[r²SCAN+rVV10] BiGaO3(100) with a TiSi2(010) [Cmcm] overlayer: shortest nearest-neighbor distance across the interface = 1.78 angstrom, interface dipole = 0.13 eV
[r²SCAN+rVV10] zinc-blende BN(110) with a TiSi2(021) [Cmcm] overlayer: shortest nearest-neighbor distance across the interface = 1.78 angstrom, interface dipole = -0.07 eV
[r²SCAN+rVV10] RbGeI3(110) with a Cr(110) overlayer: shortest nearest-neighbor distance across the interface = 2.59 angstrom, interface dipole = -0.40 eV
[r²SCAN+rVV10] KN3(112) with a BaPd(010) overlayer: shortest nearest-neighbor distance across the interface = 2.92 angstrom, interface dipole = 1.02 eV
[r²SCAN+rVV10] BeO(10-10) with a NbGe2(10-11) overlayer: shortest nearest-neighbor distance across the interface = 2.18 angstrom, interface dipole = 0.66 eV
[r²SCAN+rVV10] CsO(011) with a Pd4Se(100) overlayer: shortest nearest-neighbor distance across the interface = 2.17 angstrom, interface dipole = 3.30 eV
[r²SCAN+rVV10] RhF3(10-11) with a Nb(110) overlayer: shortest nearest-neighbor distance across the interface = 2.11 angstrom, interface dipole = -0.94 eV
[r²SCAN+rVV10] P6/mmm CoSn(0001) on I41/amd NbBO4(110): shortest nearest-neighbor distance across the interface = 1.90 angstrom
[r²SCAN+rVV10] R-3m Ti8C5(01-12) on I4/mmm Sr3Ti2O7(001): shortest nearest-neighbor distance across the interface = 1.90 angstrom, interface dipole = 2.47 eV
[r²SCAN+rVV10] hexagonal MoS2(0001) with a Nb2B3(010) overlayer: shortest nearest-neighbor distance across the interface = 2.41 angstrom, interface dipole = -0.75 eV
[r²SCAN+rVV10] Ag2O3(110) with a PtSi(101) overlayer: shortest nearest-neighbor distance across the interface = 1.61 angstrom, interface dipole = -1.37 eV
[r²SCAN+rVV10] Bi2Se3(0001) with a Nb3Pt(111) overlayer: shortest nearest-neighbor distance across the interface = 2.59 angstrom, interface dipole = -1.78 eV
[r²SCAN+rVV10] Al4CO4(110) with a Ti3AlC2(0001) overlayer: shortest nearest-neighbor distance across the interface = 2.09 angstrom, interface dipole = 0.92 eV
[r²SCAN+rVV10] Fm-3m TiN(100) on Fd-3m CoCr2O4(100): shortest nearest-neighbor distance across the interface = 1.83 angstrom, interface dipole = -3.03 eV
[r²SCAN+rVV10] ZnSnF6(01-12) with a Bi3Se4(0001) overlayer: shortest nearest-neighbor distance across the interface = 2.89 angstrom, interface dipole = -1.25 eV
[r²SCAN+rVV10] Fddd TiGe2(111) on Pnma LaScO3(111): shortest nearest-neighbor distance across the interface = 1.87 angstrom, interface dipole = 1.92 eV
[r²SCAN+rVV10] Fm-3m Co2MnGa(110) on P42/mnm SnO2(100): shortest nearest-neighbor distance across the interface = 1.91 angstrom, interface dipole = -1.34 eV
[r²SCAN+rVV10] P63/mmc Be(10-11) on P4mm PbTiO3(100): shortest nearest-neighbor distance across the interface = 1.56 angstrom, interface dipole = 1.55 eV
[r²SCAN+rVV10] P6/mmm TiB2(10-11) on F-43m TiCoSb(110): shortest nearest-neighbor distance across the interface = 2.16 angstrom, interface dipole = 0.52 eV
[r²SCAN+rVV10] ZnSnAs2(110) with a HfTe2(0001) overlayer: shortest nearest-neighbor distance across the interface = 3.39 angstrom, interface dipole = 0.03 eV
[r²SCAN+rVV10] InGaAs2(001) [zincblende (100)] with a BaNb4O6(001) overlayer: shortest nearest-neighbor distance across the interface = 1.91 angstrom, interface dipole = -3.12 eV
[r²SCAN+rVV10] Sr4P2O(110) with a Cu3Al(001) overlayer: shortest nearest-neighbor distance across the interface = 1.89 angstrom, interface dipole = 3.13 eV
[r²SCAN+rVV10] TeO2(101) with a Pd5B2(201) overlayer: shortest nearest-neighbor distance across the interface = 1.31 angstrom, interface dipole = -0.02 eV
[r²SCAN+rVV10] BaSi2O5(100) with a Ta2C(0001) overlayer: shortest nearest-neighbor distance across the interface = 3.54 angstrom, interface dipole = 0.94 eV